According to Boltzmann equation in the hybrid HSE06, Ca2Ge3O8 (R-3m) (temperature: 300) has a mean lattice thermal conductivity in HSE06 at 300 K of 15.1 W/(m K), a lattice thermal conductivity in its worst direction at 300 K by the Boltzmann equation in HSE06 of 11.88 W/(m K), a ratio of the best direction's lattice thermal conductivity to the worst's at 300 K by the Boltzmann equation in HSE06 of 1.41, a mean width of the phonons, as a share of their frequency, at 300 K by the Boltzmann equation in HSE06 of 1.45 % and a share of the lattice thermal conductivity that is tunnelling between modes at 300 K by the Boltzmann equation in HSE06 of 3.13 %.
At the Boltzmann equation in the hybrid HSE06 level, CuPd3O4 (Pmna, #53) (temperature: 300) (remark: without scattering by spins) shows a mean lattice thermal conductivity in HSE06 at 300 K of 73.1 W/(m K), a lattice thermal conductivity in its worst direction at 300 K by the Boltzmann equation in HSE06 of 67.18 W/(m K) and a ratio of the best direction's lattice thermal conductivity to the worst's at 300 K by the Boltzmann equation in HSE06 of 1.14.
According to Boltzmann equation in the hybrid HSE06, CrGeO3 (P-31m, #162) (temperature: 300) (remark: without scattering by spins) has a mean lattice thermal conductivity in HSE06 at 300 K of 55.3 W/(m K), a lattice thermal conductivity in its worst direction at 300 K by the Boltzmann equation in HSE06 of 33.19 W/(m K) and a ratio of the best direction's lattice thermal conductivity to the worst's at 300 K by the Boltzmann equation in HSE06 of 2.00.
At the Boltzmann equation in the hybrid HSE06 level, AlSi2C2N (R3m) (temperature: 300) shows a mean lattice thermal conductivity in HSE06 at 300 K of 299.1 W/(m K), a lattice thermal conductivity in its worst direction at 300 K by the Boltzmann equation in HSE06 of 228.28 W/(m K), a ratio of the best direction's lattice thermal conductivity to the worst's at 300 K by the Boltzmann equation in HSE06 of 1.47, a mean width of the phonons, as a share of their frequency, at 300 K by the Boltzmann equation in HSE06 of 0.16 % and a share of the lattice thermal conductivity that is tunnelling between modes at 300 K by the Boltzmann equation in HSE06 of 0.04 %.
According to Boltzmann equation in the hybrid HSE06, HgBeSe2 (I-42d, #122) (temperature: 300) has a mean lattice thermal conductivity in HSE06 at 300 K of 2.1 W/(m K), a lattice thermal conductivity in its worst direction at 300 K by the Boltzmann equation in HSE06 of 1.96 W/(m K), a ratio of the best direction's lattice thermal conductivity to the worst's at 300 K by the Boltzmann equation in HSE06 of 1.11, a mean width of the phonons, as a share of their frequency, at 300 K by the Boltzmann equation in HSE06 of 2.61 % and a share of the lattice thermal conductivity that is tunnelling between modes at 300 K by the Boltzmann equation in HSE06 of 5.54 %.
According to Boltzmann equation in the hybrid HSE06, LiSr4CeCd4As7 (R3m) (temperature: 300) has a mean lattice thermal conductivity in HSE06 at 300 K of 2.3 W/(m K), a lattice thermal conductivity in its worst direction at 300 K by the Boltzmann equation in HSE06 of 1.36 W/(m K), a ratio of the best direction's lattice thermal conductivity to the worst's at 300 K by the Boltzmann equation in HSE06 of 2.03, a mean width of the phonons, as a share of their frequency, at 300 K by the Boltzmann equation in HSE06 of 2.24 % and a share of the lattice thermal conductivity that is tunnelling between modes at 300 K by the Boltzmann equation in HSE06 of 6.80 %.
At the Boltzmann equation in the hybrid HSE06 level, ordered ZnSe0.5S0.5 (P-4m2, #115) (temperature: 300) shows a mean lattice thermal conductivity in HSE06 at 300 K of 17.9 W/(m K), a lattice thermal conductivity in its worst direction at 300 K by the Boltzmann equation in HSE06 of 16.53 W/(m K), a ratio of the best direction's lattice thermal conductivity to the worst's at 300 K by the Boltzmann equation in HSE06 of 1.13, a mean width of the phonons, as a share of their frequency, at 300 K by the Boltzmann equation in HSE06 of 1.39 % and a share of the lattice thermal conductivity that is tunnelling between modes at 300 K by the Boltzmann equation in HSE06 of 0.41 %.
According to Boltzmann equation in the hybrid HSE06, Hf2TiO6 (P42/mnm, #136) (temperature: 300) has a mean lattice thermal conductivity in HSE06 at 300 K of 7.4 W/(m K), a lattice thermal conductivity in its worst direction at 300 K by the Boltzmann equation in HSE06 of 7.08 W/(m K), a ratio of the best direction's lattice thermal conductivity to the worst's at 300 K by the Boltzmann equation in HSE06 of 1.14, a mean width of the phonons, as a share of their frequency, at 300 K by the Boltzmann equation in HSE06 of 3.14 % and a share of the lattice thermal conductivity that is tunnelling between modes at 300 K by the Boltzmann equation in HSE06 of 7.81 %.